Calculated properties

HISS gives Ge14Sb2Se19 (#1) (near configuration) a near-Fermi-level density of states (DOS, window half-width ≈ 0.4 eV) of 0.253 states/eV per atom.
DFT-PBEsol predicts that Ga on the Sn site in Ca3Al4Sn2 (#157) (1 out of 6) has a near-Fermi-level density of states (DOS, window half-width ≈ 0.4 eV) of 0.340 states/eV per atom.
r²SCAN+rVV10 gives a neutral Au vacancy in PdNiAuIn (#47) (32-atom host supercell) a near-Fermi-level density of states (DOS, window half-width ≈ 0.4 eV) of 0.483 states/eV per atom.
r²SCAN+rVV10 predicts that neutral antisite Zr on the Pd sublattice in ZrIrPdAl (#216) (32-atom host supercell) has a near-Fermi-level density of states (DOS, window half-width ≈ 0.4 eV) of 0.579 states/eV per atom.
DFT (LDA) predicts that CoSbS (#14) (remark: doubtful: the average over energy may be far from the value at the Fermi level itself, and can even change the other way) has a near-Fermi-level density of states (DOS, window half-width ≈ 0.4 eV) of 0.294 states/eV per atom.
HISS predicts that NpRh3 (R-3m) has a near-Fermi-level density of states (DOS, window half-width ≈ 0.4 eV) of 0.552 states/eV per atom, a spin polarization near the Fermi level of 2.43 % and a largest local spin magnetic moment μ_spin of 2.903 μB.
mBEEF predicts that a neutral O vacancy in Y9In3O2 (#164) (28-atom host supercell) has a near-Fermi-level density of states (DOS, window half-width ≈ 0.4 eV) of 0.882 states/eV per atom.
MVS gives a neutral Ta vacancy (site 1 of 3) in Ta3W3C2N4 (#156) (48-atom host supercell) a near-Fermi-level density of states (DOS, window half-width ≈ 0.4 eV) of 0.194 states/eV per atom.